Computed values

rev-vdW-DF2 run on CH₃NHCH₂ adsorbate on Rh(111) finished: net Bader charge on the adsorbate = 0.05 e, work function change on adsorption (one adsorbate per 1.01 nm²) = -1.02 eV, highest harmonic wavenumber of the adsorbate = 3323 cm-1
PBEsol on r2SCAN+rVV10 geometries run on a free-standing (011) film of 8 cation layers cut from monoclinic (P21/c) HfO2, with 1 × (3 O replaced by 2 N) on each face per 37 Å² cell (remark: not checked against measurements) finished: surface energy (mean of both faces, relative to the crystal and free NH3 and H2O at 0 K) = 3.6 J/m², energy relative to the bulk monoclinic (P21/c) phase and free NH3 and H2O at 0 K = 1054.1 meV per cation, energy change from the bare film (per 3 O replaced by 2 N, taking up NH3 and giving off H2O, negative if favorable) = 4.631 eV, magnitude of the difference between its faces' vacuum levels = 0.00 eV
r2SCAN run on CoSi₂ (cobalt silicide) (#225), fluorite-type structure, under a constant hydrostatic tension of 2 GPa, in tension along [100], other stresses relaxed, stress and strain counted from the hydrostatic state (remark: run without spin, though a magnetic state lies lower at the highest stress; past the first instability in r2SCAN) finished: volume change (at 15% tensile strain) = 4.2 %, volume change (at 17.5% tensile strain) = 5.0 %, volume change (at 20% tensile strain) = 6.0 %, volume change (at 22.5% tensile strain) = 7.1 %, volume change (at 25% tensile strain) = 8.3 %, volume change (at 27.5% tensile strain) = 9.6 %
rev-vdW-DF2 run on Ti(cyclo[CCHCHCHCH]) adsorbed on Si-terminated C54-TiSi2(111) precovered with 2.2 Ti(Cp) per nm², 1.82 nm² cell finished: shortest bond from adsorbate Ti to surface Si = 2.62 Å, shortest bond from adsorbate Ti to surface Ti = 2.69 Å, shortest bond from adsorbate C to surface Si = 1.89 Å, longest Ti-C bond length within the adsorbate = 2.42 Å, longest C-C bond length within the adsorbate = 1.44 Å
r2SCAN run on a-InGaZnO₄ model prepared by cooling at 3 K/ps, O atom (bonded to 2 In, 1 Ga and 1 Zn; 2.87 Å from the defect) (the lower in shift of 2 such) at an O vacancy holding one H (charge +1; as H on metal; the missing O was bonded to 2 In and 1 Ga; nearest metals Ga at 1.9 Å, In at 2.0 Å, In at 2.4 Å, Ga at 3.3 Å and Zn at 3.4 Å) (remark: not checked against measurements; a learned potential made the glass; without the cell's charged background, about 0.2 eV higher per unit of positive charge; with the core hole its sign may differ) finished: initial-state O 1s binding-energy shift (relative to its element's mean in the defect-free film) = 0.19 eV, initial-state O 1s binding-energy shift (relative to the same atom without the defect) = 0.01 eV
DD-PBE0 on HSE06 geometries run on β-Si₃N₄, B_{Si}, charge 0, spin 1/2, about Cs symmetry, nucleus: Si with 4 N at 1.72 to 1.81 Å, 1.81 Å from the atom with the most spin, mean of 2 alike (remark: the isotropic part lacks core polarization) finished: isotropic ²⁹Si hyperfine coupling a = 27.1 MHz, axial ²⁹Si hyperfine coupling b (A∥ = a + 2b) = 0.28 MHz
harmonic transition-state theory on rev-vdW-DF2 run on Al(CH₃CH(CH₂)CH₃)Br* decomposition to Al(CH₃CH(CH₂)CH₃)* + Br* on the aluminum-terminated (110) surface of Al₃Ti (remark: this method missed its lab check on barriers) finished: log10 of the forward rate constant in s⁻¹ (200 °C) = 10.6, log10 of the forward rate constant in s⁻¹ (300 °C) = 10.9, log10 of the forward rate constant in s⁻¹ (400 °C) = 11.1, log10 of the backward rate constant in s⁻¹ (300 °C, per site at unit coverages) = 12.6
DD-PBE0 on HSE06 geometries run on diamond cubic Si, (C_{Si}–Zn_{Si}) defect complex, charge -1, spin 1/2, about Cs symmetry, nucleus: C with 3 Si at 1.93 to 1.94 Å and 1 Zn at 2.12 Å, part of the defect, 3.99 Å from the atom with the most spin finished: isotropic ¹³C hyperfine coupling a = -2.35 MHz, axial ¹³C hyperfine coupling b (A∥ = a + 2b) = 1.17 MHz, net spin on the atom (in its Voronoi cell) = 0.008 electrons
HSE06 on r2SCAN geometries run on AlN (P63mc), O on N's site at the I2 stacking fault on (0001), charge +1 (remark: not checked against measurements) finished: segregation energy (on the site nearest the fault plane, negative if bound, from the side of the polar fault on which the guest's energy is lower) = 0.223 eV, segregation energy (on the lowest site near the fault, negative if bound, from the side of the polar fault on which the guest's energy is lower) = 0.019 eV
HSE06 on r2SCAN geometries run on amorphous Ga-Zn oxide (Ga:Zn = 5:1), Ga atom (bonded to 4 O; 2.91 Å from the defect) at an O vacancy (charge +2; the missing O was bonded to 1 Ga and 2 Zn; nearest metals Ga at 2.3 Å, Zn at 2.9 Å, Ga at 2.9 Å, Zn at 2.9 Å and Ga at 3.3 Å) (remark: such values missed their lab check; a learned potential made the glass) finished: quadrupole coupling C_Q of ⁷¹Ga = 20.7 MHz
r2SCAN+rVV10 run on w-AlN:Sc with Sc at 25% of cation sites, (0001) film at +1% biaxial strain, one quasi-random Al36Sc12N48 cell, single domain (remark: not checked against measurements) finished: piezoelectric constant e33 = 2.56 C/m², piezoelectric constant e31 = -0.69 C/m², piezoelectric constant e15 = -0.20 C/m², piezoelectric constant e31,f of a clamped film = -2.15 C/m²
PBEsol on HSE06 geometries run on hafnon (HfSiO₄), P_{Si}, charge 0, spin 1/2, about C2 symmetry, nucleus: Hf with 8 O at 2.11 to 2.27 Å, 3.5 Å from the atom with the most spin, mean of 2 alike (remark: this charge is never the stable one) finished: net spin on the atom (in its Voronoi cell) = 0.013 electrons
rev-vdW-DF2//r2SCAN+rVV10 run on clean Mo(110), bis(dimethylamino)dimethylsilane adsorbed, 1.12 nm² cell (remark: this method missed its lab check on desorption; crowded by its periodic images) finished: molecular adsorption energy (negative if bound) = -1.55 eV
scalar-relativistic Hartree-Fock run on isolated neutral K–Zr diatomic system, lowest electronic state found, head-on collision, by centre-of-mass energy (remark: not checked against measurements) finished: distance of closest approach (at 1 eV) = 2.633 Å, distance of closest approach (at 3 eV) = 2.181 Å, distance of closest approach (at 10 eV) = 1.771 Å, distance of closest approach (at 30 eV) = 1.436 Å, distance of closest approach (at 100 eV) = 1.087 Å, distance of closest approach (at 300 eV) = 0.819 Å
RPBE run on phosphorus at the coincidence-lattice interface of iridium (111) with the (0001) face of β-phase Si₃N₄, one solute atom per 1.60 nm², matched at 25:3 surface cells, rotated by 30°, Si3N4 strained by 3.2% and 3.2% (remark: not checked against measurements; an idealized interface, with no sites tried inside the Si3N4) finished: segregation energy from a substitutional site in bulk Ir (negative if bound) (most stable site) = -1.98 eV
r2SCAN+rVV10 run on clean beta-phase Mo₂N(001) substrate after HfBr₄ adsorption, coverage 0.69 per nm², intact (remark: the surface is metastable, as it has a lower form) finished: deformation energy of the surface = 0.58 eV, deformation energy of the adsorbate = 2.95 eV, interaction energy of the deformed adsorbate and surface = -7.88 eV, nonlocal dispersion term of the adsorption energy = -0.93 eV, zero-point energy change on adsorption = 0.02 eV, highest harmonic wavenumber of the adsorbate = 218 cm-1
HSE06 run on Cu2O (Pn-3m), interstitial B (remark: this charge state isn't settled) finished: distance from the B atom to its nearest neighbour, O (charge +1) = 1.26 Å, distance from the B atom to its nearest neighbour, O (charge 0) = 1.31 Å, distance from the B atom to its nearest neighbour, O (charge -1) = 1.37 Å
HSE06 run on a regular C-C bond near the interface of SiO2 on the polar faces of 4H-SiC (model 4), 1.1 Å into the 4H-SiC from interface 1, the Si face, (0001), of 4H-SiC against SiO2, total charge 0, reaction: C-C + H2 → C-H + H-C (remark: one path at one site in one model; not checked against measurements) finished: energy of the initial state relative to the neutral site alone and H2 in the gas = 0.23 eV, energy of the transition state relative to the neutral site alone and H2 in the gas = 3.86 eV, energy of the final state relative to the neutral site alone and H2 in the gas = 0.28 eV
LAK on r2SCAN geometries run on Ga₂O₃ in the amorphous state, O atom (bonded to 3 Ga at 1.82 to 2.00 Å), defect-free, quenched sample 2 (remark: such values missed their lab check; a learned potential made the glass) finished: quadrupole coupling C_Q of ¹⁷O = 5.49 MHz
PBE0-D3(BJ)/SMD//B3LYP-D4 with no outer waters run on the aqueous conversion of [Ru(C6H5O3)(H2O)4]²⁺ (octahedral, doublet, ligand bound by 1 carbonyl O and 1 phenolic O) to [Ru(C6H6O3)(OH)(H2O)4]²⁺ (octahedral, doublet, ligand bound by 1 phenolic O, protonated at carbonyl O), balanced by liquid water; ligand, in any protonation state: maltolate (remark: not checked against measurements) finished: standard Gibbs energy change at 25 °C = 31.8 kJ/mol
PBEsol on rescaled r2SCAN geometries (VASP) run on InP (F-43m), Ga on In's site at the intrinsic stacking fault on (111), charge 0, relative to its site in the bulk (remark: not checked against measurements) finished: site energy (0.4 Å from the fault's middle towards the cation face, in hexagonal stacking) = 0.018 eV, site energy (3.0 Å from the fault's middle towards the anion face, in hexagonal stacking) = 0.019 eV, site energy (3.9 Å from the fault's middle towards the cation face, in cubic stacking) = 0.000 eV
scalar-relativistic r2SCAN run on an isolated pair of neutral Rh and Ir atoms, lowest electronic state found, spin-unrestricted finished: net number of unpaired spins (0.4 Å apart) = 4, net number of unpaired spins (0.5 Å apart) = 2, net number of unpaired spins (0.6 Å apart) = 4, net number of unpaired spins (0.8 Å apart) = 2, net number of unpaired spins (0.9 Å apart) = 2, net number of unpaired spins (1 Å apart) = 2
HSE06 run on ordered Hf₀.₅Zr₀.₅O₂ (#7), (C_{O}–Hᵢ) defect complex, polar orthorhombic phase, Hf and Zr in alternate (001) planes, charge 0, spin 1/2, on the O site with 2 Hf and 1 Zr at a mean 2.11 Å, about C1 symmetry, nucleus: O with 2 Zr at 2.03 to 2.14 Å and 1 Hf at 2.18 Å, 2.76 Å from the atom with the most spin (remark: this charge is never the stable one) finished: isotropic ¹⁷O hyperfine coupling a = -13.0 MHz, axial ¹⁷O hyperfine coupling b (A∥ = a + 2b) = -6.58 MHz, quadrupole coupling eQVzz/h of ¹⁷O = 1.41 MHz, field-gradient asymmetry η = 0.89, net spin on the atom (in its Voronoi cell) = 0.043 electrons, net s spin on the atom (in its PAW sphere) = 0.002 electrons
r2SCAN+rVV10 run on free-standing (001) slab of antipolar orthorhombic (Pbca) ZrO₂ with 4 cation layers, indexed on a 10.1 × 5.3 × 5.1 Å cell, bare (remark: not checked against measurements; it may have no barrier to the lower form; only metastable; the k-mesh can miss a band edge) finished: electron affinity (from the bulk band edge, mean of both faces) = 2.95 eV